Simulation summary

At the MACE-MPA-0 (machine-learned potential) level, Fe2AsI [P-6m2, No. 187] (remark: without LO-TO splitting) shows a highest zone-center phonon frequency of 216 cm-1. At the HSE03 level, a 2D sheet of ordered HfSe0.5S1.5 (remark: doubtful: it includes the strain energy of another functional's geometry) shows an energy of mixing from HfS2 and HfSe2 as such sheets of 1.138 meV/atom. According to DFT-r2SCAN, Sb substituting for Sn (site 3 of 3) in Sn3Ge2SiN8 [Pm] (1 in 9) has a calculated widest gap near the Fermi level of 1.197 eV and a calculated gap between filled and empty levels of 0.000 eV. At the DFT-r2SCAN level, a (111) slab of metallic rhodium (roughly 11 Å in thickness, outermost Rh sites occupied by Pt) shows a density of states within about 0.2 eV of the Fermi level of 1.145 states/eV per atom. According to DFT-PBEsol, the (11-20) RuIr surface [P-6m2, No. 187] (slab thickness = 4.1 Å) has a work function of 4.9 eV. According to DFT-PBEsol, a neutral native B interstitial in Ta2VB6 [R-3m, No. 166] (pure-element reservoirs, 36-atom supercell) (remark: doubtful: it includes the strain energy of another functional's geometry) has a formation energy of 5.4 eV. At the DFT-PBE level, a neutral Mg-on-Cd antisite in Mg2CdZnO4 [P4mm] (32-atom cell) shows a mean outward shift of the defect site's first shell of neighbours of -0.119 Å and a largest shift of a host atom of 0.135 Å. When CaSnO3 (orthorhombic perovskite, Pnma) is measured, the band gap is 4.4 eV. At the HSE06@PBE level, cubic perovskite calcium tin oxide shows a calculated band gap of 3.1 eV. According to DFT-r2SCAN, the (11-20) TaNbC surface [P3m1, No. 156] (slab thickness = 7.8 Å) has a calculated band gap of 0.0 eV. According to AM05, a sheet of Al3GaSe4 (remark: doubtful) has an electron affinity of 3.5 eV. According to PBE+D3(BJ), a 2D sheet of ordered W0.5Mo0.5Se2 [Pmma, No. 51] (4-layer slab) has a cleavage energy of 0.6 J/m2. At the DFT-PBEsol level, a neutral missing Cl atom in Cs4PCl [Pmc21, No. 26] (pure-element reservoirs, 24-atom supercell) (remark: doubtful: it includes the strain energy of another functional's geometry) shows a formation energy of 4.0 eV. At the DFT-PBE level, a neutral native Mg interstitial in ordered MgTe0.5S0.5 [P-4m2, No. 115] (pure-element reservoirs, 32-atom supercell) shows a formation energy of 1.9 eV. At the DFT-PBEsol level, N-site C (site 5 of 8) in YScIn2N4 [Pm, No. 6] (C doping level: 6.25%) shows a lattice constant a of 5.724 Å, a lattice constant b of 3.327 Å, a lattice constant c of 10.85 Å, a mean distance from the doped site to its 6 nearest neighbours of 2.336 Å and a change in volume per atom of 0.707 %. According to GFN1-xTB (tight binding), zinc blende Si0.5Ge0.5 has a bulk modulus of 76 GPa. According to PET-OMat-S (machine-learned potential), rock salt zinc(II) sulfide has a highest zone-centre vibration of the computed cell of 260.3 cm⁻¹.